First-principles data

With PBEsol, we obtain for Cu3Ge (space group Pm-3m) a cell volume per atom of 12.2 Å³/atom.

With HSEsol+SOC, we obtain for As₃BIn₄Sb₂ (space group No. 8) (remark: doubtful: the gap is so narrow that the bands may be inverted) a hole effective mass (harmonic mean over directions) of 0.052 m_e.

Calculations on Cu₂LuO₂S₂Sc (space group No. 99) with HSE06 yield a ΔH_f of -2.10 eV atom⁻¹.

With HISS, we obtain for Hf3NbRu2 (space group I-4m2) a cell volume per atom of 18.0 Å³/atom.

With PBEsol, we obtain for BIn₃P₃Sb (space group No. 38) a softest optical mode frequency at q = 0 (negative if unstable) of 49.07 1/cm.

With r²SCAN, we obtain for Hf₂N₆NbZr₃ (space group No. 156) an electronic density of states near the Fermi level (within about 0.4 eV) of 0.331 states/eV per atom.

Calculations on ordered Hf₀.₅Zr₁.₅Pd (space group No. 99) with vdW-DF-cx yield a computed band gap of 0.00 eV.

With HISS+SOC, we obtain for CuGaInKTe₄ (space group No. 82) (remark: doubtful: it relaxed to a cell whose proportions differ from the given one's by over 8%) a cell volume per atom of 34.0 Å³/atom.

With HSE06, we obtain for ordered Cd₀.₅Zn₀.₅SiSbP (space group No. 5) an average distance from P to its 4 nearest neighbors of 2.420 Å and an average distance from Sb to its 4 nearest neighbors of 2.614 Å.

Calculations on Ga₅IrTa (space group No. 123) with PBEsol (remark: doubtful) yield an electronic density of states near the Fermi level (within about 0.2 eV) of 0.420 states/eV per atom.

With r²SCAN, we obtain for AlCaCdGaZn (space group No. 5) an electronic density of states near the Fermi level (within about 0.4 eV) of 0.309 states/eV per atom, a highest Γ-point phonon frequency of the simulation cell of 276.5 1/cm and an excess enthalpy over a mechanical mixture of Imm2 CaZn₂GaAl and Imm2 CaCd₂GaAl of 17.11 meV/atom.

With r2SCAN-L, we obtain for Pt3S2 (space group R32) a ΔH_f of -0.03 eV atom⁻¹.